Calculated properties

Formula & Symmetry & Case & Method & Remark & Result & measured \\
\hline
Al$_{3}$GaTiZr$_{3}$ & Pm & - & PBE & - & density 5.307 g/cm³; mean distance to the nearest neighbour 2.896 Å; lattice constant a 5.992 Å; lattice constant b 3.004 Å; lattice constant c 8.208 Å; β of the conventional cell 90.01 ° & - \\
MnP-type PtSi & - & (010) surface, thickness t = 7.2 Å & PBE & - & density of states within about 0.2 eV of the Fermi level 0.375 states/eV per atom & - \\
rhombohedral FeBiO$_{3}$ & R3c & - & PBEsol & - & largest spin moment on one atom 3.678 μB & ordered moment 3.75 μB (R3c, for Fe) \\
BiSbO4 & Cmmm & (010) surface, 3.7 Å film & PBE & - & calculated band gap 0.63 eV & - \\
CuInTe2 & I-42d & (110) surface, 8.7 Å film & PBE & - & ionization potential 4.59 eV & - \\
InCuP$_{2}$Se$_{6}$ & P$\bar{3}$1c & sheet, 1-layer-thick film & PBEsol+D3(BJ) & - & electron affinity 4.38 eV & - \\
AlInAsSb & Pm & - & r2SCAN & - & elastic Debye temperature 269.0 K & - \\
InNaCs$_{2}$Cl$_{6}$ & Fm$\bar{3}$m & (110) surface, thickness t = 11.1 Å & PET-OMat-S (machine-learned potential) & - & surface energy 0.16 J/m² & - \\
In$_{2}$AsSb & P3m1 & (11$\bar{2}$0) surface, thickness t = 6.7 Å & PBEsol & - & electron affinity 4.33 eV & - \\
CdHgSe2 & P3m1 & - & PET-OMat-S (machine-learned potential) & - & volume 30.4 Å³ per atom & - \\
MnCoBa$_{2}$O$_{5}$ & P4/mmm & - & WC & - & calculated band gap 0.00 eV & - \\
SnAl$_{2}$SiO$_{7}$ & Cm & - & rigid-ion Morse (force field) & - & volume 11.1 Å³ per atom & - \\
TiZnO$_{3}$ & Pna2$_{1}$ & Al$_{Ti}$, 1 of 8 replaced & PBE & - & calculated widest gap near the Fermi level 2.773 eV; calculated gap between filled and empty levels 0.000 eV & undoped TiZnO3 (R-3): band gap 3.06 eV \\
WNbSe$_{4}$ & P$\bar{6}$m2 & neutral Se$_{W}$, simulation box of 24 atoms & PBE+D3(BJ) & - & density of states within about 0.4 eV of the Fermi level 0.540 states/eV per atom & - \\
C & Fd$\bar{3}$m & (110) surface, slab thickness 13.8 Å, H-passivated & HSE06@PBE & - & ionization potential 3.53 eV & - \\
HfZr2GeO8 & Pmmm & - & PBEsol & - & volume 11.9 Å³ per atom & - \\
Sb$_{3}$GaSe$_{4}$Te$_{2}$ & Cm & sheet, 2-layer slab & LDA & doubtful & electron affinity 4.97 eV & - \\
In2GaAlSb4 (11-20) & R3m & t_film = 9.1 Å & PBE & - & surface energy 0.38 J/m² & - \\
SnPb$_{2}$Cs$_{4}$GeI$_{12}$ & Pm & - & LDA & - & mean distance from Sn to its 6 nearest neighbours 3.147 Å; mean distance from Ge to its 6 nearest neighbours 3.014 Å & - \\
Sc2TaNbO8 & Immm & (001) surface, 6.8 Å film & PBEsol & - & mean distance to the nearest neighbour 1.956 Å; distance between the film's outermost nuclei 6.174 Å; shortest distance between two atoms 1.874 Å & - \\
Zn$_{3}$Hg$_{2}$S$_{5}$ & P1 & neutral H$_{i}$, 30-site supercell, all Δμ = 0 relative to the elemental phases & PBEsol & doubtful & defect formation energy 1.79 eV & - \\
ZnCd$_{3}$SSe$_{3}$ & R3m & neutral V$_{Cd}$, 32-site supercell, all Δμ = 0 relative to the elemental phases & r2SCAN+D3(BJ)-ATM & doubtful: it includes the strain energy of another functional's geometry & defect formation energy 4.12 eV & - \\
GeC$_{2}$O$_{6}$ & C222 & - & revPBE & doubtful: it includes the strain energy of another functional's geometry & energy of formation -0.74 eV per atom & - \\
WTaS$_{4}$ & P$\bar{6}$m2 & Fe$_{W}$, 1 of 4 replaced & PBE+D3(BJ) & - & density of states within about 0.4 eV of the Fermi level 0.475 states/eV per atom; spin polarisation near the Fermi level 17.48 %; net spin moment of the cell 1.555 μB; largest spin moment on one atom 1.413 μB & - \\
Li2TaNbO6 & R-3 & Sn substituting for Nb, 1 in 4 & PBE & doubtful & net spin moment of the cell 0.001 μB; largest spin moment on one atom 0.000 μB & - \\
B2 MnNi & - & (110) surface, thickness t = 8.1 Å & PBEsol & - & work function 4.73 eV & - \\
ZrHfSi$_{2}$O$_{8}$ & I$\bar{4}$m2 & neutral Hf$_{Si}$ (site 2 of 2), 36-site supercell, all Δμ = 0 relative to the elemental phases & PBEsol & doubtful & defect formation energy 1.33 eV & - \\
hcp Hf & P63/mmc & (10-10) surface, 5.5 Å film & PBEsol & - & surface energy 2.04 J/m² & - \\
Ta3Se4 & C2/m & - & r2SCAN & - & density of states within about 0.4 eV of the Fermi level 0.444 states/eV per atom & - \\
SnSi$_{5}$C$_{6}$ & P3m1 & In$_{Si}$ (site 5 of 5), 1 of 15 replaced & PBEsol & doubtful: it includes the strain energy of another functional's geometry & substitution energy 3.18 eV & - \\
Pt$_{3}$S$_{2}$Se$_{4}$ & C2/m & neutral V$_{Pt}$ (next to 4 S and 2 Se), simulation box of 27 atoms & PBE+D3(BJ) & - & density of states within about 0.4 eV of the Fermi level 0.360 states/eV per atom & - \\
B$_{3}$N$_{2}$P & P3m1 & C$_{N}$ (site 2 of 2), 1 of 8 replaced & revTPSS & - & density of states within about 0.4 eV of the Fermi level 0.042 states/eV per atom & - \\